1. Al(CH3CH(CH2)CH3)Cp adsorbed on Al-terminated θ-CuAl2(001): rev-vdW-DF2 (remark: a bond is so stretched that an adsorbate may be little more than its pieces) shortest adsorbate-surface Al-Al bond length 2.59 Å, nearest-neighbour C_ads–Al_surf distance 2.02 Å, Al–C bond length in the adsorbate 2.00 Å, d_max(C-C) within the adsorbate 1.56 Å